Calculated properties

When monoclinic Cd₆SeTe₅ in C2, no. 5 is calculated with HSE06, the theoretical maximum bandgap in the neighbourhood of the Fermi energy is 0.843 eV and the theoretical energy separation between the highest filled and lowest empty states is 0.843 eV.
We ran HISS on a sheet of SiSe in Cmc21 (2 layers) and found that its conduction band minimum below the vacuum level is 4.02 eV.
We ran PBEsol on a (100)-oriented tetragonal In₅AsSb₄ surface in I4̄, no. 82 (20.3 Å thick layer) and found that its theoretical band gap is 0.51 eV.
When the point defect In_{Hg} in monoclinic HgCd₃S₄ in Pm, no. 6 (on 1 of 4 sublattice sites) is calculated with PBEsol+D3(BJ), the theoretical maximum bandgap in the neighbourhood of the Fermi energy is 0.766 eV and the theoretical energy separation between the highest filled and lowest empty states is 0.000 eV.
We ran r2SCAN+rVV10 on the point defect Te_{I} in orthorhombic antimony selenide iodide in Pnma, no. 62 (Te doping level: 12.5%) and found that its total spin magnetic moment of the cell is 1 μ_B and its maximum spin magnetic moment on a single atom is 0.400 μ_B.
We ran LDA on the point defect Zn_{Pd}⁰ in rhombohedral ZnPdSr₂ in R3m, no. 160 (28-atom supercell, elemental reference states) (remark: doubtful: it includes the strain energy of another functional's geometry) and found that its defect formation energy is 1.18 eV.
When a (001)-oriented monoclinic gadolinium orthoniobate surface in P2/c, no. 13 (10.6 Å thick layer) is calculated with PBEsol, the maximum spin magnetic moment on a single atom is 6.883 μ_B.
When the (0001) surface of Ir2Pt in P-3m1 (6.7 Å film) is calculated with HISS, the theoretical band gap is 0.00 eV.
We ran r2SCAN on the point defect v_{Sr}⁰ in rhombohedral TaSr₃NaO₆ in R3̄c, no. 167 (supercell size: 44 atoms) and found that its average outward relaxation of the first-neighbor shell around the defect is 0.170 angstrom and its max. displacement of host atoms is 0.407 angstrom.
We ran PBEsol on the point defect v_{In}⁰ (next to 1 Co and 8 In) in trigonal In₈Co in P31m, no. 157 (supercell size: 27 atoms) and found that its DOS within ~0.4 eV of EF is 0.561 states/eV per atom.
We ran HSE06 on the (100) surface of Au8Zn2Sn in C2/m (21.2 Å film) and found that its theoretical band gap is 0.00 eV.
We ran RS-DDH on the point defect As_{O} (5-fold site) in monoclinic NbLaBa₂O₆ in C2/m, no. 12 (on 1 of 24 sublattice sites) (remark: doubtful) and found that its theoretical maximum bandgap in the neighbourhood of the Fermi energy is 1.894 eV.
We ran r2SCAN on Mo3WRh8 in Cm and found that its average nearest-neighbor distance around Mo (CN = 12) is 2.717 angstrom and its average nearest-neighbor distance around W (CN = 12) is 2.716 angstrom.
We ran r2SCAN on a (112̄0)-oriented rhombohedral nickel monotelluride surface in R3m, no. 160 (15.5 Å thick layer) and found that its DOS within ~0.2 eV of EF is 0.487 states/eV per atom.
When HfTi2C in Cmmm is calculated with HSE06, the theoretical band gap is 0.00 eV.
When a (0001)-oriented trigonal ScNa₃Br₆ surface in P3̄1c, no. 163 (12.9 Å thick layer) is calculated with HSE06, the theoretical direct gap Eg,dir is 4.994 eV.
We ran HSE06 on YFe4P12 in Im-3 and found that its formation enthalpy is -0.42 eV atom⁻¹.
We ran rVV10 on the point defect In_{Pt} (site 3 of 3) in trigonal Pt₃VSe₅Te₃ in P3m1, no. 156 (on 1 of 9 sublattice sites) and found that its energy of substitution is 0.58 eV.
When a (112̄0)-oriented rhombohedral PtCoGe₄ surface in R3̄m, no. 166 (8.1 Å thick layer) is calculated with HSE06, the theoretical band gap is 0.00 eV.
When the point defect v_{Cd}⁰ (site 3 of 5) in orthorhombic ZnCd₅STe₅ in Pmm2, no. 25 (24-atom supercell, elemental reference states) is calculated with HSE06, the defect formation energy is 2.73 eV.
When the (010) surface of HgSnS in P21/m (9.9 Å film) is calculated with PBEsol+D3(BJ), the ionization energy is 4.23 eV.
We ran r2SCAN on the point defect In_{Ge} (site 5 of 8) in monoclinic Sn₃Ge₈Si₃ in Cm, no. 8 (on 1 of 16 sublattice sites) and found that its unit cell dimension a is 13.72 angstrom, its lattice parameter b is 4.091 angstrom, its lattice parameter c is 12.47 angstrom, its average distance from the impurity site to the 4 nearest atoms is 2.606 angstrom and its change in average atomic volume is 1.441 %.
We ran SevenNet-l3i5 (machine-learned potential) on the point defect Oᵢ⁰ in monoclinic Al₃GaIn₂Sb₆ in Pm, no. 6 (24-atom supercell, elemental reference states) and found that its defect formation energy is -1.78 eV.
When the point defect v_{Pd}⁰ (site 4 of 5) in tetragonal GaPd₁₄Mn in P4/mmm, no. 123 (supercell size: 32 atoms) is calculated with r2SCAN, the average outward relaxation of the first-neighbor shell around the defect is -0.057 angstrom and the max. displacement of host atoms is 0.074 angstrom.